Computed values

Calculations on Ni substituting for Al in Sr3Al2As4 [C2/c] (1 in 8) with DFT-PBEsol yield a substitutional energy of 1.97 eV. Calculations on Ga substituting for Al in AgZn2AlSe4 [I-42m] (1 in 5) with DFT-PBEsol yield a substitutional energy of 0.64 eV. Calculations on the Ga(Ge) defect (site 2 of 4) in Ge6 Ta5 V5 [Amm2] (site fraction 1/12) with r2SCAN+SOC yield a substitutional energy of 0.18 eV. Calculations on the Sr(Nb) defect in C1 Nb2 [P3̄m1] (site fraction 1/18) with DFT-PBEsol yield a substitutional energy of 4.40 eV. Calculations on the Hf(Zr) defect (14-fold site) in Al1 N1 Zr3 [Cmcm] (site fraction 1/18) with SevenNet-0 (machine-learned potential) yield a substitutional energy of -0.02 eV. Calculations on Sn substituting for Ta (14-fold site) in Ta5Al3 [Fmmm] (1 in 20) with DFT-PBEsol yield a substitutional energy of 1.00 eV. With hybrid DFT (HSE06), we obtain for the Mo(Ta) defect (site 1 of 4) in C4 Si1 Ta4 Ti3 [P3m1] (site fraction 1/16) (remark: doubtful: it includes the strain energy of another functional's geometry) a substitutional energy of 0.47 eV. With r2SCAN+D3(BJ), we obtain for the P(Te) defect in Bi1 La1 Te1 Y1 [R3m] (site fraction 1/7) a substitutional energy of -0.24 eV. Calculations on Sn substituting for Sb in Ga5PAs3Sb [Cm] (1 in 5) with hybrid DFT (HSE06) (remark: doubtful: it includes the strain energy of another functional's geometry) yield a substitutional energy of 1.19 eV. With DFT (r2SCAN), we obtain for the Mn(Nb) defect in A15 Nb₃Ir (site fraction 1/24) (remark: doubtful) a substitutional energy of 0.55 eV. With LAK, we obtain for V substituting for Ti in half-Heusler TiPtGe [F-43m] (1 in 8) (remark: doubtful: it includes the strain energy of another functional's geometry) a substitutional energy of 1.59 eV. With DFT (r2SCAN), we obtain for the Br(Se) defect (next to 3 W) in S2 Se2 Ta1 W1 [R3m] (site fraction 1/8) (remark: doubtful: it includes the strain energy of another functional's geometry) a substitutional energy of 1.02 eV. Calculations on the P(Te) defect in Bi1 La1 Te1 [P4/nmm] (site fraction 1/8) with DFT (LDA) yield a substitutional energy of 1.72 eV. Calculations on the Au(Fe) defect in gamma-Fe (site fraction 1/27) with SevenNet-l3i5 (machine-learned potential) yield a substitutional energy of 0.47 eV. With rev-vdW-DF2, we obtain for Ga substituting for Al in TiMo2Al [F-43m] (1 in 16) (remark: doubtful: it includes the strain energy of another functional's geometry) a substitutional energy of 0.09 eV. Calculations on the Sb(Ge) defect in Co7 Ge6 Zr4 [Im3̄m] (site fraction 1/12) with DFT (r2SCAN) yield a substitutional energy of 0.96 eV.